r2SCAN+D3(BJ) run on C12H8Br2AuN4 [P-1], at 5 GPa finished: volume per atom = 10.3 Å3/atom